KLiNb<sub>2</sub>O<sub>6</sub> (R3, rhombohedral) by MACE-MPA-0 (machine-learned potential) (remark: without LO-TO splitting) -> top zone-centre optical mode 748 cm-1